Crystal	Space group	Theory	Theoretical band gap Eg [eV]
monoclinic Ga2MgCuSi3BN8	No. 7	HSE06	3.6
SnV16S24	P-31m	HSE06	0.0
orthorhombic Mg6AsPN2	No. 44	HSE06	2.4
triclinic K12PbTi11S30 (potassium lead titanium sulfide)	No. 1	r²SCANh	1.8
orthorhombic Be3SiPS2Cl3	No. 42	HSE06	4.1
orthorhombic MgCu2SiTe4	No. 31	HSE06	1.6
tetragonal Co2InSe2 (cobalt indium selenide)	No. 139	r²SCAN+rVV10	0.0
tetragonal Ga2BeSiAs4	No. 82	HSE06	1.7